Formula, Space group, Method, D_calc [g cm⁻³], Energy relative to competing phases [meV atom⁻¹], Cohesive energy per atom [eV per atom]
trigonal Au3Ba2Ra4As3, P-3m1, r2SCAN+rVV10, 7.12, 87, 3.63
rhombohedral IrBaF6, R-3, DFT-r2SCAN, 6.43, -118, 4.53